Simulation summary

formula & space group & theory & V/N [Å^3/atom] \\
\hline
Mg3Ru & I4/mmm & r²SCAN & 17 \\
SrLiCuO2 & P-4m2 & SevenNet-0 (machine-learned potential) & 15 \\
Mo4IrPt2Ni & Amm2 & r²SCAN & 15 \\
Zr2AlN & C2/m & r2SCAN+D3(BJ) & 16 \\
In5AlP4Sb2 & Pm & GGA-PBEsol & 27 \\
A15 Mo3Ir & - & GGA-PBEsol & 15 \\
PdCuGa & I4mm & r²SCAN & 14 \\
Na2TeI6 & R-3 & rVV10 & 38 \\
KAuS2 & P4/mbm & r²SCAN & 25 \\
NbSn2Se2S4 & C2/m & r2SCAN+D3(BJ)-ATM & 24 \\
LaGaSe2 & Cmcm & r²SCAN & 28 \\
V2Al3 & Cmcm & PET-MAD-S 1.6 (machine-learned potential) & 14 \\